Computed values

Al2Ga2YLa (P-3m1) by LDA -> density of states within about 0.4 eV of the Fermi energy 0.555 states/eV per atom